Simulation summary

optB86b-vdW run on Sc4HfTiIn6 (space group I4/mmm), +2.25% biaxial strain in the (001) plane finished: net spin moment = 0.0 μ_B/atom
SCAN run on CsCl-type MnPd, (001) plane strained biaxially by +2.4% (remark: not the ground state) finished: net spin moment = 2.3 μ_B/atom